Computed values

With PBEsol on r2SCAN+rVV10 geometries, we obtain for TiO2 (anatase, 16 f.u.) with In on 1 of the Ti sites and 1 H in interstitial positions (most favorable arrangement found, cell and ions relaxed, space group Pm, axes referred to ideal anatase, a ≤ b) (remark: this method missed its lab check) an ion-clamped dielectric constant in the a direction of 6.68, an optical dielectric constant along the b axis of 6.35 and an ε^∞_cc of 6.03.